Computed values

Al$_{3}$Os$_{2}$ (I4/mmm), unsupported (001) film with a thickness of 2.12 nm, made, atomic layers: 15, termination: Al on Os (both surfaces), as-cut outer layer spacing: 1.26 Å | r²SCAN | relaxed d_1,2 (top layer = 1) 1.161 Å | relaxed d_2,3 (top layer = 1) 1.558 Å | relaxed d_3,4 (top layer = 1) 1.488 Å
surface-bound Al(CH₃CH(CH₂)CH₃)2(acac) on RuAl(110) terminated by both aluminum and ruthenium atoms, acac: acetylacetonate | detailed balance with unit sticking on r²SCAN+rVV10//rev-vdW-DF2 (remark: the same calculation in rev-vdW-DF2 missed its lab check on binding energies; the slab's lower magnetic state isn't used) | log10 k$_{des}$ (s⁻¹) at 200 °C -10.1 | log10 k$_{des}$ (s⁻¹) at 300 °C -4.5 | log10 k$_{des}$ (s⁻¹) at 400 °C -0.5